Formula  Symmetry  Case  Theory  r2SCAN E_ads(H2O, molecular) [eV]
ZnSiSb2  #122  (1 0 0) facet  DFT-r2SCAN  -0.52
Ir4CuB3  #47  (0 0 1) facet  DFT-r2SCAN  -0.53
Ta3Zn3C  #227  (1 1 1) facet  DFT-r2SCAN  -0.99